Calculated properties

Q: What does EAM (force field) give for Ti4Fe3Co (Im-3m)?
A: The bulk modulus is 139 GPa.